Formula & Symmetry & System & Functional & Remark & Substitution energy [eV] \\
\hline
Zr6C5 & C2/m & N substituting for C (site 1 of 3), 1 in 15 & PET-MAD-S 1.6 (machine-learned potential) & - & -2.03 \\
cubic CuCo7 & No. 225 & Ag_{Cu} defect, 1/4 substitution & MACE-MPA-0 (machine-learned potential) & - & 1.21 \\
Hf3S4Se2 & - & vanadium at the hafnium position in a sheet, 1/12 substitution & PET-OMat-S (machine-learned potential) & - & 2.63 \\
cubic InPd & No. 221 & Na_{In} defect, 1/16 substitution & SevenNet-l3i5 (machine-learned potential) & - & 0.03 \\
TiW6 & R-3m & Ta substituting for Ti, 1 in 4 & r2SCAN+SOC & doubtful: it includes the strain energy of another functional's geometry & 0.00 \\
trigonal Nb2ZrSnS8 & No. 156 & Cu_{Sn} defect, 1/4 substitution & r2SCAN+D3(BJ) & - & 2.24 \\
WTaS2Se2 & - & As_{Se} defect (next to 1 Ta and 2 W) in a sheet, 1/12 substitution & DFT-PBEsol & - & 1.58 \\
monoclinic Al7InN8 & No. 6 & As_{N} defect (site 5 of 8), 1/16 substitution & DFT-PBEsol & - & 5.32 \\